Calculated properties

a-InGaZnO4 (cooling rate 270 K/ps), O atom (bonded to 1 In and 2 Ga; 3.47 Å from the defect) at interstitial H (charge -1; as H on metal; nearest metals In at 1.8 Å, Zn at 2.0 Å, Zn at 2.5 Å, Ga at 3.2 Å and Zn at 3.2 Å) by HSE06 on r²SCAN geometries (remark: such values missed their lab check; a learned potential made the glass; usually not the lowest form at this charge; includes a lasting rearrangement of the glass; the sign means little, as η is near 1) -> ¹⁷O quadrupole coupling constant (C_Q) -4.53 MHz